Simulation summary

| Formula | Theory | Interfacial separation [angstrom] |
|---|---|---|
| Co(0001) on SrO(001) (rock salt structure) | r2SCAN+rVV10 | 2.53 |
| Pd(111) on In2O3(11−20) (corundum structure) | r2SCAN+rVV10 | 1.93 |
| Ir(111) on BaO(110) (rock salt structure) | r2SCAN+rVV10 | 2.17 |
| Sb₂O₃(100) covered by Ni(111) | r2SCAN+rVV10 | 2.05 |
| diamond-structured C(001) covered by Rh(111) | r2SCAN+rVV10 | 1.95 |
| CaZrO₃(001) covered by Ru(0001) | r2SCAN+rVV10 | 1.75 |
| ZnWO₄(010) covered by Pd(111) | r2SCAN+rVV10 | 2.09 |
| β-gallia-structured Ga₂O₃(100) covered by Rh(111) | r2SCAN+rVV10 | 2.32 |